Task: estimate the DFT (LDA) result for a Bi-for-Si substitution in trigonal VSi2 (space group No. 151) (on 1 of 18 sublattice sites).
Answer: electronic DOS in a window of about ±0.4 eV centered on the Fermi energy 0.480 states/eV per atom

Task: estimate the DFT-PBE result for a Bi-for-Nb substitution in cubic NbP2O7 (space group No. 205) (on 1 of 4 sublattice sites) (remark: doubtful).
Answer: electronic DOS in a window of about ±0.4 eV centered on the Fermi energy 0.254 states/eV per atom

Task: estimate the GFN1-xTB (tight binding) result for neutral antisite Nb on the Mo sublattice in hexagonal MoNbS4 (space group No. 187) (24-site supercell).
Answer: electronic DOS in a window of about ±0.4 eV centered on the Fermi energy 0.696 states/eV per atom

Q: What does PBE+D3(BJ) give for the neutral Nb vacancy in hexagonal NbTaS2Se2 (space group No. 187) (24-site supercell)?
A: The electronic DOS in a window of about ±0.4 eV centered on the Fermi energy is 0.631 states/eV per atom.

Task: estimate the TPSS result for a Na-for-Ca substitution in hexagonal HgCaGeSb2 (space group No. 187) (on 1 of 6 sublattice sites).
Answer: electronic DOS in a window of about ±0.4 eV centered on the Fermi energy 0.484 states/eV per atom

Q: What does DFT-PBE give for neutral antisite Mo on the Te sublattice (next to 3 Re) in rhombohedral Re3MoS4Te4 (space group No. 160) (24-site supercell)?
A: The electronic DOS in a window of about ±0.4 eV centered on the Fermi energy is 0.299 states/eV per atom.

Task: estimate the DFT-PBE result for the neutral Hf vacancy in rhombohedral MoZr2Hf2C5 (space group No. 166) (30-site supercell).
Answer: electronic DOS in a window of about ±0.4 eV centered on the Fermi energy 0.283 states/eV per atom

Task: estimate the DFT (LDA) result for the neutral Te vacancy (site 3 of 3) in rhombohedral ZrPbTe3 (space group No. 160) (35-site supercell).
Answer: electronic DOS in a window of about ±0.4 eV centered on the Fermi energy 0.336 states/eV per atom

Q: What does WC give for C14 ZrAl2 (space group P63/mmc)?
A: The electronic DOS in a window of about ±0.4 eV centered on the Fermi energy is 0.376 states/eV per atom.

Task: estimate the WC result for tetragonal Au4KGe2 (space group No. 140) (remark: doubtful).
Answer: electronic DOS in a window of about ±0.4 eV centered on the Fermi energy 0.319 states/eV per atom

Task: estimate the AM05 result for trigonal NiPtCo (space group No. 156).
Answer: electronic DOS in a window of about ±0.4 eV centered on the Fermi energy 1.150 states/eV per atom, spin polarization near the Fermi level -65.56 % and largest local spin magnetic moment μ_spin 1.901 μ_B

Task: estimate the DFT-PBE result for a neutral Ni-on-Mn antisite in MnCoNi6 (space group P4/mmm) (32-atom cell).
Answer: electronic DOS in a window of about ±0.4 eV centered on the Fermi energy 1.258 states/eV per atom, spin polarization near the Fermi level -56.73 %, net spin magnetisation per cell 33.78 μ_B and largest local spin magnetic moment μ_spin 3.288 μ_B

Task: estimate the PBE+D3(BJ) result for a Ga-for-Sn substitution in orthorhombic SnSiGe2 (space group No. 31) (on 1 of 8 sublattice sites).
Answer: electronic DOS in a window of about ±0.4 eV centered on the Fermi energy 0.096 states/eV per atom

Q: What does DFT-PBE give for orthorhombic InNi2ZrMg (space group No. 65)?
A: The electronic DOS in a window of about ±0.4 eV centered on the Fermi energy is 0.601 states/eV per atom.

Task: estimate the DFT-PBEsol result for the neutral Hf vacancy in trigonal NbTaHfC3 (space group No. 156) (24-site supercell).
Answer: electronic DOS in a window of about ±0.4 eV centered on the Fermi energy 0.279 states/eV per atom

Task: estimate the DFT-PBE result for a Cl-for-C substitution in rhombohedral TaTiC2 (space group No. 166) (on 1 of 14 sublattice sites).
Answer: electronic DOS in a window of about ±0.4 eV centered on the Fermi energy 0.301 states/eV per atom